First-principles data

DFT-HSE06 gives a tungsten substitutional on tantalum (W(Ta)) in AgCu2TaSe4 (P-42m, tetragonal) a (0/+) charge transition level above the VBM of 1.19 eV, a (0/+) charge transition level below the CBM of 1.12 eV, a (-/0) charge transition level above the VBM of 2.18 eV and a (-/0) charge transition level below the CBM of 0.13 eV. r2SCAN+rVV10 with HSE06 band edges predicts that a native thorium interstitial (Th(i)) in thorium nitride iodide (P4/nmm, tetragonal) has a (3+/4+) charge transition level above the VBM of 1.00 eV, a (3+/4+) charge transition level below the CBM of 2.71 eV, a (2+/3+) charge transition level above the VBM of 1.84 eV, a (2+/3+) charge transition level below the CBM of 1.87 eV, a (+/2+) charge transition level above the VBM of 2.18 eV and a (+/2+) charge transition level below the CBM of 1.54 eV. r2SCAN+rVV10 with HSE06 band edges predicts that a lanthanum substitutional on barium (La(Ba)) in Ba2SiSe4 (P21/m, monoclinic) (site 2e at 0.21 0.25 0.04) (remark: further charges may be stable) has a (-/+) charge transition level above the VBM of 2.58 eV and a (-/+) charge transition level below the CBM of 0.67 eV. r2SCAN with HSE06 band edges predicts that a lead substitutional on bismuth (Pb(Bi)) in mullite-type Bi2Al4O9 has a (-/0) charge transition level above the VBM of 1.27 eV and a (-/0) charge transition level below the CBM of 2.83 eV.